Ti5CuSb3 [P63/mcm], Pb substituting for Sb, 1 in 12; r²SCAN; DOS within ~0.4 eV of E_F: 0.700 states/eV per atom